Simulation summary

Zn2CdS3 [P3m1], -0.8% biaxial strain in the (0001) plane by mBJ → hole mass (harmonic mean over directions) 0.796 m_e
AsI3 [R-3], at 1 GPa by DFT-LDA → hole mass (harmonic mean over directions) 0.726 m_e
LuYO3 [R-3c] by GGA-PBE → hole mass (harmonic mean over directions) 0.785 m_e
Al2ScLaO6 [R32] by DFT-LDA → hole mass (harmonic mean over directions) 0.968 m_e